Task: estimate the r2SCAN+rVV10 shifted to the HSE06 gap result for Bi₂O₂IBr (P4mm).
Answer: calculated energy difference ΔE (absorption onset minus band gap) 0.68 eV, direct-transition absorption onset at α = 10 × 10⁴ cm⁻¹ 3.86 eV, absorption coefficient at 589 nm from direct transitions 0.00 per μm and ideal solar cell efficiency for a 0.5 μm thick absorber with direct absorption only 3.7 %

Q: What does r2SCAN+U shifted to the HSE06 gap give for Fe₂V₂O₇ (C2/m)?
A: The calculated energy difference ΔE (absorption onset minus band gap) is 0.17 eV, the direct-transition absorption onset at α = 10 × 10⁴ cm⁻¹ is 2.70 eV, the absorption coefficient at 589 nm from direct transitions is 0.65 per μm and the ideal solar cell efficiency for a 0.5 μm thick absorber with direct absorption only is 24.3 %.

Task: estimate the r2SCAN shifted to the HSE06 gap result for K₄Cd₂SnGe (Amm2).
Answer: calculated energy difference ΔE (absorption onset minus band gap) 0.33 eV, direct-transition absorption onset at α = 10 × 10⁴ cm⁻¹ 1.60 eV, absorption coefficient at 589 nm from direct transitions 49 per μm and ideal solar cell efficiency for a 0.5 μm thick absorber with direct absorption only 5.5 %

Q: What does r2SCAN+U+rVV10 shifted to the HSE06 gap give for In₂VBr₆ (R3)?
A: The calculated energy difference ΔE (absorption onset minus band gap) is 0.03 eV, the direct-transition absorption onset at α = 10 × 10⁴ cm⁻¹ is 2.77 eV, the absorption coefficient at 589 nm from direct transitions is 0.00 per μm and the ideal solar cell efficiency for a 0.5 μm thick absorber with direct absorption only is 7.7 %.

Q: What does r2SCAN+rVV10 shifted to the HSE06 gap give for Tl₃Er₂SbS₆ (C2/m) (remark: 4f levels left out)?
A: The calculated energy difference ΔE (absorption onset minus band gap) is 0.41 eV, the direct-transition absorption onset at α = 10 × 10⁴ cm⁻¹ is 2.30 eV, the absorption coefficient at 589 nm from direct transitions is 6.7 per μm and the ideal solar cell efficiency for a 0.5 μm thick absorber with direct absorption only is 19.4 %.

Task: estimate the r2SCAN shifted to the HSE06 gap result for EuAlTaO₅ (C2/c).
Answer: calculated energy difference ΔE (absorption onset minus band gap) 0.10 eV, direct-transition absorption onset at α = 10 × 10⁴ cm⁻¹ 1.96 eV, absorption coefficient at 589 nm from direct transitions 23 per μm and ideal solar cell efficiency for a 0.5 μm thick absorber with direct absorption only 24.9 %

Q: What does r2SCAN shifted to the HSE06 gap give for CuHg₂TeO₆ (C2/m)?
A: The calculated energy difference ΔE (absorption onset minus band gap) is 0.93 eV, the direct-transition absorption onset at α = 10 × 10⁴ cm⁻¹ is 2.63 eV, the absorption coefficient at 589 nm from direct transitions is 0.30 per μm and the ideal solar cell efficiency for a 0.5 μm thick absorber with direct absorption only is 11.6 %.

Q: What does r2SCAN+rVV10 shifted to the HSE06 gap give for RuC₄O₄F₆ (P1̄)?
A: The calculated energy difference ΔE (absorption onset minus band gap) is 0.10 eV, the direct-transition absorption onset at α = 10 × 10⁴ cm⁻¹ is 3.94 eV, the absorption coefficient at 589 nm from direct transitions is 0.00 per μm and the ideal solar cell efficiency for a 0.5 μm thick absorber with direct absorption only is 4.8 %.

Task: estimate the r2SCAN+U shifted to the HSE06 gap result for Ni2(SO4)3 (R-3).
Answer: calculated energy difference ΔE (absorption onset minus band gap) 0.00 eV, direct-transition absorption onset at α = 10 × 10⁴ cm⁻¹ 1.05 eV, absorption coefficient at 589 nm from direct transitions 15 per μm and ideal solar cell efficiency for a 0.5 μm thick absorber with direct absorption only 31.7 %

Task: estimate the r2SCAN+rVV10 shifted to the HSE06 gap result for BaTmAgSe3 (Cmcm) (remark: 4f levels left out).
Answer: calculated energy difference ΔE (absorption onset minus band gap) 0.46 eV, direct-transition absorption onset at α = 10 × 10⁴ cm⁻¹ 3.66 eV, absorption coefficient at 589 nm from direct transitions 0.00 per μm and ideal solar cell efficiency for a 0.5 μm thick absorber with direct absorption only 9.2 %

Task: estimate the r2SCAN+rVV10 shifted to the HSE06 gap result for HfTiN₂Br₂ (Pmm2).
Answer: calculated energy difference ΔE (absorption onset minus band gap) 0.00 eV, direct-transition absorption onset at α = 10 × 10⁴ cm⁻¹ 3.31 eV and ideal solar cell efficiency for a 0.5 μm thick absorber with direct absorption only 21.3 %

Q: What does r2SCAN+rVV10 shifted to the HSE06 gap give for Ta2Sb2S7 (Imm2)?
A: The calculated energy difference ΔE (absorption onset minus band gap) is 0.36 eV, the direct-transition absorption onset at α = 10 × 10⁴ cm⁻¹ is 1.10 eV, the absorption coefficient at 589 nm from direct transitions is 5.0 per μm and the ideal solar cell efficiency for a 0.5 μm thick absorber with direct absorption only is 16.3 %.

Task: estimate the r2SCAN shifted to the HSE06 gap result for NaHf₂N₃ (Cmcm).
Answer: calculated energy difference ΔE (absorption onset minus band gap) 0.02 eV, direct-transition absorption onset at α = 10 × 10⁴ cm⁻¹ 3.92 eV, absorption coefficient at 589 nm from direct transitions 7.1 per μm and ideal solar cell efficiency for a 0.5 μm thick absorber with direct absorption only 29.2 %

Task: estimate the r2SCAN shifted to the HSE06 gap result for Pb₄AlSb₃O₁₃ (R3m).
Answer: calculated energy difference ΔE (absorption onset minus band gap) 0.87 eV, direct-transition absorption onset at α = 10 × 10⁴ cm⁻¹ 3.89 eV, absorption coefficient at 589 nm from direct transitions 0.00 per μm and ideal solar cell efficiency for a 0.5 μm thick absorber with direct absorption only 2.5 %

Task: estimate the r2SCAN+rVV10 shifted to the HSE06 gap result for Ca₂AgScTe₄ (P2/m).
Answer: calculated energy difference ΔE (absorption onset minus band gap) 0.47 eV, direct-transition absorption onset at α = 10 × 10⁴ cm⁻¹ 2.11 eV, absorption coefficient at 589 nm from direct transitions 9.7 per μm and ideal solar cell efficiency for a 0.5 μm thick absorber with direct absorption only 13.6 %

Q: What does r2SCAN+rVV10 shifted to the HSE06 gap give for GeSe (I4/m)?
A: The calculated energy difference ΔE (absorption onset minus band gap) is 0.24 eV, the direct-transition absorption onset at α = 10 × 10⁴ cm⁻¹ is 1.76 eV and the ideal solar cell efficiency for a 0.5 μm thick absorber with direct absorption only is 24.9 %.

Q: What does r2SCAN+U shifted to the HSE06 gap give for La₄CoO₈ (Cmmm)?
A: The calculated energy difference ΔE (absorption onset minus band gap) is 0.27 eV, the direct-transition absorption onset at α = 10 × 10⁴ cm⁻¹ is 3.20 eV, the absorption coefficient at 589 nm from direct transitions is 0.00 per μm and the ideal solar cell efficiency for a 0.5 μm thick absorber with direct absorption only is 8.8 %.

Task: estimate the r2SCAN+rVV10 shifted to the HSE06 gap result for BaZnOTe (Cmcm).
Answer: calculated energy difference ΔE (absorption onset minus band gap) 0.41 eV, direct-transition absorption onset at α = 10 × 10⁴ cm⁻¹ 3.88 eV, absorption coefficient at 589 nm from direct transitions 0.00 per μm and ideal solar cell efficiency for a 0.5 μm thick absorber with direct absorption only 6.1 %

Q: What does r2SCAN+rVV10 shifted to the HSE06 gap give for Cs₈O₃Br₂ (C2/m)?
A: The calculated energy difference ΔE (absorption onset minus band gap) is 0.51 eV, the direct-transition absorption onset at α = 10 × 10⁴ cm⁻¹ is 3.70 eV, the absorption coefficient at 589 nm from direct transitions is 0.00 per μm and the ideal solar cell efficiency for a 0.5 μm thick absorber with direct absorption only is 8.1 %.

Task: estimate the r2SCAN shifted to the HSE06 gap result for 3c-Fe₇Se₈.
Answer: calculated energy difference ΔE (absorption onset minus band gap) 0.13 eV, direct-transition absorption onset at α = 10 × 10⁴ cm⁻¹ 1.42 eV, absorption coefficient at 589 nm from direct transitions 58 per μm and ideal solar cell efficiency for a 0.5 μm thick absorber with direct absorption only 28.4 %

Q: What does r2SCAN+rVV10 shifted to the HSE06 gap give for Li₂Tl₂NpTe₄ (C2/m)?
A: The calculated energy difference ΔE (absorption onset minus band gap) is 0.21 eV, the direct-transition absorption onset at α = 10 × 10⁴ cm⁻¹ is 1.67 eV, the absorption coefficient at 589 nm from direct transitions is 21 per μm and the ideal solar cell efficiency for a 0.5 μm thick absorber with direct absorption only is 26.5 %.

Q: What does r2SCAN shifted to the HSE06 gap + SOC give for NaTl2PaSe4 (P2/m)?
A: The calculated energy difference ΔE (absorption onset minus band gap) is 0.86 eV, the direct-transition absorption onset at α = 10 × 10⁴ cm⁻¹ is 2.79 eV, the absorption coefficient at 589 nm from direct transitions is 1.7 per μm and the ideal solar cell efficiency for a 0.5 μm thick absorber with direct absorption only is 11.4 %.

Task: estimate the r2SCAN+rVV10 shifted to the HSE06 gap result for RbAu₂SbSe₄ (I222).
Answer: calculated energy difference ΔE (absorption onset minus band gap) 0.63 eV, direct-transition absorption onset at α = 10 × 10⁴ cm⁻¹ 2.27 eV, absorption coefficient at 589 nm from direct transitions 6.2 per μm and ideal solar cell efficiency for a 0.5 μm thick absorber with direct absorption only 17.7 %

Task: estimate the r2SCAN+U shifted to the HSE06 gap result for Mg30TiVO32 (P4/mmm).
Answer: calculated energy difference ΔE (absorption onset minus band gap) 1.85 eV, direct-transition absorption onset at α = 10 × 10⁴ cm⁻¹ 6.49 eV, absorption coefficient at 589 nm from direct transitions 0.00 per μm and ideal solar cell efficiency for a 0.5 μm thick absorber with direct absorption only 0.5 %